* ordered YPd<sub>2</sub>Al<sub>0.5</sub>Ga<sub>1.5</sub> [Amm2]: optB86b-vdW (remark: doubtful: it includes the strain energy of another functional's geometry) formation energy -0.8 eV per atom
* ordered Cs<sub>0.5</sub>Na<sub>0.5</sub>Cl [P4/nmm]: HSE formation energy -2.0 eV per atom
* CdAlAsSe [R3m]: SevenNet-0+D3(BJ) (machine-learned potential) formation energy -0.5 eV per atom
* YPt<sub>2</sub>Cu [P4/mmm]: PET-OMat-S (machine-learned potential) formation energy -0.8 eV per atom
* AgInGa<sub>4</sub>Te<sub>2</sub>S<sub>2</sub>Se<sub>4</sub> [P2]: r²SCAN formation energy -0.6 eV per atom
* kesterite CdAg<sub>2</sub>SnS<sub>4</sub>: WC (remark: doubtful: it includes the strain energy of another functional's geometry) formation energy -0.4 eV per atom [experimental value: CdAg2SnS4 (phase not stated): formation enthalpy = -383.3 kJ/mol, or -0.4966 eV/atom (298 K)]
* L12 Pt<sub>3</sub>In [Pm-3m]: HSE (remark: doubtful: it includes the strain energy of another functional's geometry) formation energy -0.5 eV per atom
* CdHg<sub>2</sub>Te<sub>3</sub> [P3m1]: HSE (remark: doubtful: it includes the strain energy of another functional's geometry) formation energy -0.4 eV per atom
* Hf<sub>2</sub>IrCu [Fm-3m]: HSE formation energy -0.6 eV per atom
* Ti<sub>2</sub>Ag<sub>2</sub>C [R-3m]: HSE (remark: doubtful: it includes the strain energy of another functional's geometry) formation energy -0.5 eV per atom
* WMn2Ga [Fm-3m]: OFR2 formation energy -0.1 eV per atom
* Zr<sub>2</sub>In<sub>2</sub>N [R-3m]: r²SCAN formation energy -1.0 eV per atom
* Be2CdSSe2 [Cmc21]: PET-MAD-S 1.6 (machine-learned potential) formation energy -0.9 eV per atom
* AuCu<sub>2</sub>Sn [P3m1]: GGA-PBEsol formation energy 0.2 eV per atom
* Zr2Ta2C3Si [Imm2]: r²SCAN formation energy -0.5 eV per atom
* Nb<sub>3</sub>Rh [Pm-3n]: DFT-LDA formation energy -0.3 eV per atom
* In<sub>3</sub>V<sub>2</sub>NiSe<sub>6</sub> [P-62m]: r²SCAN formation energy -0.5 eV per atom
* InGa2BP3Sb [Amm2]: AM05 formation energy -0.1 eV per atom
* Ba3Tl2O5Se [P4/mmm]: GGA-PBEsol formation energy -1.7 eV per atom
* BaTeWO<sub>6</sub> [P3]: DFT-LDA (remark: doubtful: it includes the strain energy of another functional's geometry) formation energy -2.4 eV per atom
* Sc<sub>5</sub>InN<sub>6</sub> [P2/m]: MACE-MPA-0 (machine-learned potential) formation energy -1.6 eV per atom
* Sr<sub>2</sub>ScTaO<sub>6</sub> [P4/mmm]: r²SCAN formation energy -3.5 eV per atom
* KGaSnS<sub>4</sub> [I-4]: r²SCAN formation energy -0.9 eV per atom
* ordered CsNa<sub>0.5</sub>Li<sub>0.5</sub>MnTe<sub>2</sub> [C222]: GGA-PBEsol (remark: not the ground state) formation energy -0.6 eV per atom
* KNa<sub>2</sub>LaI<sub>6</sub> [R3]: GGA-PBEsol formation energy -1.6 eV per atom
* Ac<sub>3</sub>LuO<sub>4</sub>Se<sub>2</sub> [Cm]: GGA-PBEsol formation energy -3.0 eV per atom
* SnGeHfO<sub>6</sub> [P312]: HSE formation energy -2.2 eV per atom
* GaBr<sub>2</sub>Cl [P1]: DFT-LDA formation energy -1.2 eV per atom
* NiAs-type VS [P63/mmc]: TPSS formation energy -0.9 eV per atom [experimental value: formation enthalpy = -188 kJ/mol (B8, 298 K)]
* Y2AgGe [Amm2]: MACE-MPA-0 (machine-learned potential) formation energy -0.6 eV per atom
* TiRhCu [C2/c]: r2SCAN+D3(BJ)-ATM formation energy -0.5 eV per atom
* TaSc<sub>2</sub>Ru<sub>3</sub> [P4/mmm]: HSE formation energy -0.8 eV per atom